First-principles data

r2SCAN predicts that Ba2LaVO6 (space group Cmc21) has a formation energy per atom of -3.2 eV atom⁻¹.
r2SCAN+rVV10 gives LiPb2NdS4 (space group Cmmm) a formation energy per atom of -1.3 eV atom⁻¹.
r2SCAN gives MgIrSn (space group P4/nmm) a formation energy per atom of -0.4 eV atom⁻¹.
r2SCAN+rVV10 gives cadmium polonide (space group Fm-3m) a formation energy per atom of -0.2 eV atom⁻¹.
HSE06 gives BiHg2BeF7 (space group Pc) a formation energy per atom of -2.2 eV atom⁻¹.
r2SCAN+rVV10 predicts that CsScS2 (space group P63/mmc) has a formation energy per atom of -2.0 eV atom⁻¹.
r2SCAN gives Zn2NBr (space group I-42d) a formation energy per atom of -0.5 eV atom⁻¹.
r2SCAN+rVV10 predicts that LiSr2CuAs2 (space group Pmmn) has a formation energy per atom of -1.1 eV atom⁻¹.
r2SCAN predicts that KC2O3F3 (space group Pm) has a formation energy per atom of -1.9 eV atom⁻¹.
r2SCAN gives δ-Ni2Al3 a formation energy per atom of -0.6 eV atom⁻¹. In experiments on it, the formation enthalpy is -67.5 kcal/mol, or -0.585 eV/atom (298 K).
r2SCAN gives SrNiAsH2 (space group P63/mmc) a formation energy per atom of -0.6 eV atom⁻¹.
r2SCAN+rVV10 predicts that InOCl (space group Pmmn) has a formation energy per atom of -1.7 eV atom⁻¹.
r2SCAN+rVV10 predicts that potassium triselenide (space group Cmc21) has a formation energy per atom of -1.0 eV atom⁻¹.
r2SCAN+rVV10 gives BeV2O6 (space group C2/c) a formation energy per atom of -2.6 eV atom⁻¹.
PBEsol gives Pt3ZnGa8 (space group Pm-3m) a formation energy per atom of -0.4 eV atom⁻¹.
r2SCAN+D4 gives ZrCl2F (space group Cmcm) a formation energy per atom of -2.6 eV atom⁻¹.
r2SCAN predicts that silver tetraiodomercurate (space group I-42m) has a formation energy per atom of -0.3 eV atom⁻¹.
r2SCAN predicts that TaTe4 (space group P4/mcc) has a formation energy per atom of -0.3 eV atom⁻¹.
HSE06 gives LuTiNbO6 (space group Imm2) a formation energy per atom of -2.9 eV atom⁻¹.
r2SCAN gives Li3BiBrCl5 (space group P1) a formation energy per atom of -1.6 eV atom⁻¹.
r2SCAN+U predicts that NiMnF6 (space group R-3) has a formation energy per atom of -2.5 eV atom⁻¹.
r2SCAN+rVV10 gives KLiBe2F6 (space group I4) a formation energy per atom of -3.4 eV atom⁻¹.
r2SCAN predicts that LaRu4Ir4Ga8 (space group I4/mmm) has a formation energy per atom of -0.5 eV atom⁻¹.
HSE06 predicts that AgAuO2 (space group P21/c) has a formation energy per atom of -0.1 eV atom⁻¹.
r2SCAN+rVV10 predicts that In3Te (space group Pm-3m) has a formation energy per atom of -0.1 eV atom⁻¹.
PBEsol gives Y2PdPt (space group Fm-3m) a formation energy per atom of -1.0 eV atom⁻¹.
r2SCAN+rVV10 predicts that PbWO4 (space group I41/amd) has a formation energy per atom of -2.0 eV atom⁻¹. As measured, PbWO4 (I41/a) has a formation enthalpy of -1122 kJ/mol (298 K).
r2SCAN gives MgCo2B2 (space group Fddd) a formation energy per atom of -0.2 eV atom⁻¹.
r2SCAN predicts that Li3N-type sodium nitride has a formation energy per atom of 0.2 eV atom⁻¹.
r2SCAN+rVV10 predicts that FrBaP (space group R-3m) has a formation energy per atom of -0.8 eV atom⁻¹.
r2SCAN+rVV10 gives BaMgSb2 (space group P21/m) a formation energy per atom of -0.9 eV atom⁻¹.
HSE06 predicts that TaCN3 (space group R-3c) has a formation energy per atom of -0.3 eV atom⁻¹.